First-principles data

1. ordered Mg0.25Cd0.25Zn0.5Te (space group I-42m): HSE computed smallest direct gap 2.177 eV